[DFT (PBEsol)] BaPd3Au2 (P6/mmm, #191): min. optical phonon freq. at Γ (imag. as negative) = 39.76 cm-1, e-ph resistivity at 300 K (I ∥ ab) = 31.64 μΩ-cm, c-axis resistivity due to electron-phonon scattering at 300 K = 11.87 μΩ-cm, electron mean free path (EMFP) at 300 K = 12.08 nm
[GFN1-xTB (tight binding)] ordered GaAs0.8Sb0.2 (R3m, #160): min. optical phonon freq. at Γ (imag. as negative) = 24.67 cm-1
[r2SCAN meta-GGA] Ca4Po3Te (Pm-3m), +3.6% biaxial strain in the (001) plane: min. optical phonon freq. at Γ (imag. as negative) = 41.92 cm-1, mean high-frequency relative permittivity = 6.401, n_∞ (orientational average) = 2.530
[HSE06 hybrid DFT] NbCo4Al (F-43m, #216): min. optical phonon freq. at Γ (imag. as negative) = -35.53 cm-1
[PET-OMAD-S (machine-learned potential)] Ca2AuSi (Fm-3m): min. optical phonon freq. at Γ (imag. as negative) = 70.79 cm-1
[SevenNet-l3i5 (machine-learned potential)] RbK2TlBr4 (P2/m, #10), at the lattice parameters of RbK2TlCl4: min. optical phonon freq. at Γ (imag. as negative) = 22.27 cm-1
[HSE06 hybrid DFT] Ca2AuCuP2 (P-6m2, #187), (10-10) biaxial strain, ε_∥ = +1%, ε_⊥ = 0: min. optical phonon freq. at Γ (imag. as negative) = 73.69 cm-1
[PET-OMAD-S (machine-learned potential)] Lu5TlWO12 (P1, #1): min. optical phonon freq. at Γ (imag. as negative) = 60.65 cm-1
[SevenNet-l3i5 (machine-learned potential)] ordered Ba2AsCl0.5Br0.5 (P2/m, #10), at the lattice parameters of Sr4As2ClBr: min. optical phonon freq. at Γ (imag. as negative) = 22.36 cm-1
[SevenNet-0 (machine-learned potential)] InAl3AsSb3 (Cm), +2% biaxial strain in the (001) plane: min. optical phonon freq. at Γ (imag. as negative) = 49.16 cm-1
[PET-MAD-S 1.6 (machine-learned potential)] LaPdZnGe2 (I-4m2, #119), +1% biaxial strain parallel to (110): min. optical phonon freq. at Γ (imag. as negative) = 31.12 cm-1
[PET-OMat-S (machine-learned potential)] V2Pd (P4/nmm): min. optical phonon freq. at Γ (imag. as negative) = 82.54 cm-1
[PET-OMat-S (machine-learned potential)] CaMgPtGe2 (I-4m2, #119): min. optical phonon freq. at Γ (imag. as negative) = 77.04 cm-1
[DFT (PBEsol)] La2O2Se (I4/mmm, #139), -1% biaxial strain parallel to (001): min. optical phonon freq. at Γ (imag. as negative) = 82.33 cm-1, directionally averaged lattice thermal conductivity κ_L at 300 K = 10.72 W/mK, basal-plane (⊥ c) lattice thermal conductivity at T = 300 K = 13.34 W/mK, c-axis phonon thermal conductivity κ_ph at T = 300 K = 5.494 W/mK, average κ_L at 300 K (isotopically pure) = 10.94 W/mK
[DFT (PBEsol)] Heusler Co2FeSi, +2.25% biaxial strain parallel to (001): min. optical phonon freq. at Γ (imag. as negative) = 190.4 cm-1
[PET-MAD-S 1.6 (machine-learned potential)] ordered Zn0.75Hg0.25S0.75Te0.25 (Pmm2, #25), at the lattice parameters of Cd3HgS3Te: min. optical phonon freq. at Γ (imag. as negative) = 13.14 cm-1